formula & system & theory & remark & energy change from the bare film (per H2O taken up, negative if favorable) [eV] \\
\hline
freestanding (100)-oriented ZrO2 thin film 6 cation layers thick, cut from the ferroelectric orthorhombic Pca2_1 phase & polar axis [001], H2O-covered surfaces (1 H2O/26 Å² each) & one-shot HSE06 on r2SCAN+rVV10 orbitals and geometries & the same calculation in r2SCAN+rVV10 missed its lab check; the bare film is only metastable & -1.615 \\